DFT results

Task: estimate the rev-vdW-DF2 result for Ti(N(CH3)2)3Cp adsorbed on Al-terminated Al3Ti(110) (remark: this method missed its lab check on binding energies).
Answer: harmonic-oscillator adsorption free energy at 10 Pa, 200 °C 0.54 eV, harmonic-oscillator adsorption free energy at 10 Pa, 300 °C 0.87 eV and harmonic-oscillator adsorption free energy at 10 Pa, 400 °C 1.19 eV

Q: What does rev-vdW-DF2 give for N<sub>2</sub>/Pt(111) (remark: this method missed its lab check on binding energies)?
A: The harmonic-oscillator adsorption free energy at 10 Pa, 200 °C is 0.77 eV, the harmonic-oscillator adsorption free energy at 10 Pa, 300 °C is 0.99 eV and the harmonic-oscillator adsorption free energy at 10 Pa, 400 °C is 1.20 eV.

Q: What does r²SCAN+rVV10//rev-vdW-DF2 give for Al(acac)(CH3)2 adsorbed on Ru(10-15) (acac: acetylacetonate) (remark: the same calculation in rev-vdW-DF2 missed its lab check on binding energies; some starts fell apart, so it may be short-lived)?
A: The harmonic-oscillator adsorption free energy at 10 Pa, 200 °C is -1.97 eV, the harmonic-oscillator adsorption free energy at 10 Pa, 300 °C is -1.63 eV and the harmonic-oscillator adsorption free energy at 10 Pa, 400 °C is -1.31 eV.

Q: What does optB88-vdW//rev-vdW-DF2 give for cyclo[CH2CH2CH2CH2CH2] adsorbed on Si-terminated C49-TiSi2(021) (axes a < c < b) (remark: the same calculation in rev-vdW-DF2 missed its lab check on binding energies)?
A: The harmonic-oscillator adsorption free energy at 10 Pa, 200 °C is 0.66 eV, the harmonic-oscillator adsorption free energy at 10 Pa, 300 °C is 0.89 eV and the harmonic-oscillator adsorption free energy at 10 Pa, 400 °C is 1.11 eV.

Task: estimate the optB88-vdW//rev-vdW-DF2 result for H<sub>2</sub>O adsorbed on the Si-terminated (10-11) surface of hexagonal MoSi<sub>2</sub> (remark: the same calculation in rev-vdW-DF2 missed its lab check on binding energies).
Answer: harmonic-oscillator adsorption free energy at 10 Pa, 200 °C 0.74 eV, harmonic-oscillator adsorption free energy at 10 Pa, 300 °C 0.96 eV and harmonic-oscillator adsorption free energy at 10 Pa, 400 °C 1.18 eV

Q: What does r²SCAN+rVV10//rev-vdW-DF2 give for Zn(C<sub>2</sub>H<sub>5</sub>)(hfac)(ads) on Cu(111) (hfac: hexafluoroacetylacetonate) (remark: the same calculation in rev-vdW-DF2 missed its lab check on binding energies)?
A: The harmonic-oscillator adsorption free energy at 10 Pa, 200 °C is -0.22 eV, the harmonic-oscillator adsorption free energy at 10 Pa, 300 °C is 0.06 eV and the harmonic-oscillator adsorption free energy at 10 Pa, 400 °C is 0.34 eV.

Q: What does r²SCAN+rVV10//rev-vdW-DF2 give for Ni(CH<sub>2</sub>CHCH<sub>2</sub>)<sub>2</sub> adsorbed on the Ni/Si termination of NiSi(111) (remark: the same calculation in rev-vdW-DF2 missed its lab check on binding energies)?
A: The harmonic-oscillator adsorption free energy at 10 Pa, 200 °C is -2.13 eV, the harmonic-oscillator adsorption free energy at 10 Pa, 300 °C is -1.85 eV and the harmonic-oscillator adsorption free energy at 10 Pa, 400 °C is -1.56 eV.

Q: What does rev-vdW-DF2 give for Al(CH3CH(CH2)CH3)2Cp adsorbed on Al-terminated Al3Ta(110) (remark: this method missed its lab check on binding energies; some starts fell apart, so it may be short-lived)?
A: The harmonic-oscillator adsorption free energy at 10 Pa, 200 °C is 0.43 eV, the harmonic-oscillator adsorption free energy at 10 Pa, 300 °C is 0.75 eV and the harmonic-oscillator adsorption free energy at 10 Pa, 400 °C is 1.06 eV.

Task: estimate the optB88-vdW//rev-vdW-DF2 result for CH<sub>3</sub>C(CH<sub>3</sub>)NCCH adsorbed on the Co/Si termination of CoSi(100) (remark: the same calculation in rev-vdW-DF2 missed its lab check on binding energies).
Answer: harmonic-oscillator adsorption free energy at 10 Pa, 200 °C -1.02 eV, harmonic-oscillator adsorption free energy at 10 Pa, 300 °C -0.71 eV and harmonic-oscillator adsorption free energy at 10 Pa, 400 °C -0.40 eV

Task: estimate the rev-vdW-DF2 result for HCl/Rh(111) (remark: this method missed its lab check on binding energies).
Answer: harmonic-oscillator adsorption free energy at 10 Pa, 200 °C 0.61 eV, harmonic-oscillator adsorption free energy at 10 Pa, 300 °C 0.80 eV and harmonic-oscillator adsorption free energy at 10 Pa, 400 °C 0.98 eV

Task: estimate the r²SCAN+rVV10//rev-vdW-DF2 result for Ni(tmeda)Cl2 adsorbed on Si-terminated NiSi2(111) (tmeda: tetramethylethylenediamine) (remark: the same calculation in rev-vdW-DF2 missed its lab check on binding energies; may be bound too weakly, as this method favours another spin; some starts fell apart, so it may be short-lived).
Answer: harmonic-oscillator adsorption free energy at 10 Pa, 200 °C -0.07 eV, harmonic-oscillator adsorption free energy at 10 Pa, 300 °C 0.19 eV and harmonic-oscillator adsorption free energy at 10 Pa, 400 °C 0.44 eV

Task: estimate the optB88-vdW//rev-vdW-DF2 result for H<sub>2</sub> adsorbed on the Co/Si termination of CoSi<sub>2</sub>(110) (remark: the same calculation in rev-vdW-DF2 missed its lab check on binding energies).
Answer: harmonic-oscillator adsorption free energy at 10 Pa, 200 °C 0.64 eV, harmonic-oscillator adsorption free energy at 10 Pa, 300 °C 0.84 eV and harmonic-oscillator adsorption free energy at 10 Pa, 400 °C 1.04 eV